formula & space group & functional & permittivity at 633 nm (ε1) & permittivity at 633 nm (ε2) \\
\hline
In3La2Mg2 & Cmcm, orthorhombic & r2SCAN meta-GGA & -1.3 & 27 \\
HfPd12Y3 & P4/mmm, tetragonal & r2SCAN meta-GGA & 24 & 20 \\
Ag9BaSr2 & R-3m, rhombohedral & r2SCAN meta-GGA & -13 & 7.7 \\
LiRh2Si & Fm-3m & r2SCAN meta-GGA & -0.87 & 16 \\